Compound & Symmetry & System & Theory & Result \\
\hline
NiCu₆Al₇ & P2/m & - & r²SCAN+rVV10 & volume 12.6 Å³/atom \\
HfPtIn5 & P4/mmm & - & DFT (PBEsol) & formation energy -0.21 eV/atom \\
BaNiIrSi2 & I-4m2 & - & DFT (r2SCAN) & volume 20.2 Å³/atom \\
ScYAl₂O₆ & P-3m1 & - & DFT (r2SCAN) & hole mass (harmonic mean over directions) 1.193 m_e \\
MnGeO₂ & Cmc2₁ & +1% biaxial strain in the (010) plane & LDA+U & largest spin moment on one atom 4.588 μB \\
C₁₇H₁₀N₅O₈Te₄ & P-1 & - & HSE06+D3(BJ) & calculated band gap 1.05 eV \\
post-perovskite MgGeO3 & Cmcm & -2% biaxial strain in the (100) plane & DFT (PBEsol) & median energy of the optical transitions 10.59 eV; energy relative to the unstrained cell 11.47 meV/atom; mean in-plane stress, positive in tension -10.02 GPa \\
Ba3Ge2Si2 & Immm & - & PET-OMAD-S (machine-learned potential) & volume 28.4 Å³/atom \\